Computed values

At the r2SCAN+rVV10 level, Pd2HfS6 [P-3m1] shows a bulk modulus of 43 GPa.
According to r2SCAN, orthorhombic Li2In3Si2As [Imm2, No. 44] has a bulk modulus of 54 GPa.
According to r2SCAN, garnet Li3Lu3Te2O12 has a bulk modulus of 141 GPa.
At the r2SCAN level, monoclinic Zn2Sb3As [P2_1/c, No. 14] shows a bulk modulus of 47 GPa.